First-principles data

single-layer GeS supported on Cr(110) by r2SCAN+rVV10 (remark: the sheet didn't stay whole) → monolayer–substrate separation 1.806 Å
LaIrGa [Pnma] by r2SCAN → modulus of the iridium nuclear quadrupole coupling e²Qq/h 614 MHz, highest Ir NQR frequency 310 MHz
C6N3S2F8 [P-1] by r2SCAN+rVV10 shifted to the HSE06 gap → index of refraction at 589 nm 1.31
Ba4HfIr3O12 [R-3m] by r2SCAN → paramagnetic Curie temperature θ_p 12 K
Cs3TlV2Cl9 [C2/m] by r2SCAN+U+rVV10 shifted to the HSE06 gap → direct contribution to the absorption coefficient at 589 nm 0.88 per μm, photovoltaic efficiency limit of a 0.5 μm film from direct optical transitions 4.7 %
MnTa2Se6 [C2/m] by r2SCAN + SOC → orbital moment μ_L of Mn for b-axis magnetisation 0.020 μ_B, orbital magnetic moment of manganese with spins along [1 0 −0.56] 0.027 μ_B, orbital magnetic moment of tantalum with spins along [1 0 −0.56] -0.019 μ_B
Ag2ZnZr2F14 [C2/m] by r2SCAN shifted to the HSE06 gap → refractive index n (λ → ∞) 1.69, electronic dielectric constant 2.88, index of refraction at 589 nm 1.78, Abbe value 7.0
Ti2MoMn3 [P4/mmm] by r2SCAN → formation energy relative to the convex hull 93 meV atom⁻¹
Zr2TiN [Immm] by r2SCAN → lowest volume plasmon energy E_p 16.62 eV, width of the photon-energy range with hyperbolic dispersion 0.08 eV
Mg2Zn3SeS4 [I-4m2] by r2SCAN → vibrational contribution to the free energy at 298 K -5 meV atom⁻¹
MnRuIrSn [F-43m] by r2SCAN + SOC → MAE per unit volume 0.60 MJ/m³, E_MAE 0.23 meV per magnetic atom
CaNiPt3B [Cmmm] by r2SCAN → electric field gradient V_zz at Ni -2.31 ×10²¹ V/m², electric field gradient V_zz at B -0.31 ×10²¹ V/m², η_Q(B) 0.52
interface of Si0.5625Ge0.3125Sn0.125 with Ge, pseudomorphic on Ge(001) by HSE06 + SOC (remark: the electron barrier from the first layer into the second missed its lab check) → conduction band offset of Ge with respect to Si0.5625Ge0.3125Sn0.125 0.162 eV
Ca2Ru3O8 [C2/m] by r2SCAN → Néel temperature 64 K, magnetic transition temperature (MFA) 407 K, paramagnetic Curie temperature θ_p -144 K, bandwidth of the spin-wave dispersion 85 meV, speed of the fastest magnons 12 km s⁻¹
CsLiHgCl4 [P21/m] by r2SCAN+rVV10 → electric field gradient V_zz at Hg -21.1 ×10²¹ V/m², η_Q(Hg) 0.98, modulus of the mercury nuclear quadrupole coupling e²Qq/h 197 MHz, highest Hg NQR frequency 114 MHz
Fe2IrPt [Cmmm] by r2SCAN + SOC → Fe orbital moment for magnetization along the a axis 0.074 μ_B, Fe orbital magnetic moment (spin quantization axis along c) 0.074 μ_B